formula & space group & theory & remark & result \\
\hline
Cd2Hg3ZnS6 & Cm, #8 & PBEsol & doubtful: the gap is so narrow that the bands may be inverted & directional harmonic mean hole mass ⟨1/mh*⟩⁻¹ 0.128 m_0 \\
Cs3RbCa4As2Sb2 & I4mm & PBEsol & doubtful & directional harmonic mean hole mass ⟨1/mh*⟩⁻¹ 1.114 m_0 \\
Ge4SSe2Te & C2/m, #12 & r2SCAN & doubtful: the gap is so narrow that the bands may be inverted & directional harmonic mean hole mass ⟨1/mh*⟩⁻¹ 0.032 m_0 \\
Zr2TiS3H3Cl3 & Cm, #8 & rev-vdW-DF2 & - & directional harmonic mean hole mass ⟨1/mh*⟩⁻¹ 0.924 m_0 \\
InGa3S4Te2 & P1, #1 & SCAN+rVV10 & - & directional harmonic mean hole mass ⟨1/mh*⟩⁻¹ 0.505 m_0; excess enthalpy over a mechanical mixture of Cc Ga2S2Te and Cc In2S2Te -4.283 meV per atom \\
In2Ga5Sb7 & R3m, #160 & HSE06 & doubtful: the gap is so narrow that the bands may be inverted & directional harmonic mean hole mass ⟨1/mh*⟩⁻¹ 0.071 m_0 \\
Cs2SrZn2Se2S2 & C2/m & PBEsol & - & directional harmonic mean hole mass ⟨1/mh*⟩⁻¹ 0.662 m_0; G_VRH 16.16 GPa; polycrystalline Young's modulus (Hill) 40.58 GPa; maximum zone-centre phonon frequency ω_max of the modelled cell 311.8 cm^-1; excess enthalpy over a mechanical mixture of C2/m Cs2SrZn2Se4 and C2/m Cs2SrZn2S4 -6.941 meV per atom; ν_VRH 0.256 \\
YScIn2N4 & R-3m, #166 & LDA & - & directional harmonic mean hole mass ⟨1/mh*⟩⁻¹ 0.613 m_0 \\